DFT results

When the etch step (*Si)2(*SiCl)GeCl + Cl2(g) → (*Si)(*SiCl)GeCl2 + *SiCl (Cl2 breaking the Ge-Si back bond; Ge in place of the reacting Si atom) on Si(100)-(2×1), with one Cl on each dimer atom (1.18 nm² cell) is calculated with r2SCAN+rVV10, the zero-point correction to the adsorption energy before reaction is 0.01 eV and the zero-point correction to the reaction energy (from the separated reactants to the product) is 0.04 eV.